First-principles data

monoclinic PrSc3(BO3)4 by r2SCAN => B/G 3.01, longitudinal sound velocity 7.72 km s⁻¹, transverse elastic wave velocity v_t 3.71 km s⁻¹, mean acoustic wave velocity 4.17 km s⁻¹, characteristic Debye temperature Θ 557 K, theoretical minimum κ_L 1.7 W m⁻¹ K⁻¹
Hf2Cu3Ag in P4mm by r2SCAN => ħω_p 3.05 eV, rms Fermi velocity ⟨v_F²⟩^(1/2) 3.93 ×10⁵ m/s, ρλ 22.7 ×10⁻¹⁶ Ω m², minimum plasma energy ħω_p 2.45 eV, maximum plasma energy ħω_p 3.31 eV, ρλ along the most favorable axis 18.7 ×10⁻¹⁶ Ω m²
RbTlTe2Se4 in I-42m by r2SCAN+rVV10 => first-neighbor distance r(Tl–Se) 2.72 Å, first-neighbor distance r(Te–Se) 2.80 Å, first-neighbor distance r(Rb–Se) 3.47 Å
AgAu5Sb6 in C2/m by r2SCAN => calculated energy band gap 0.00 eV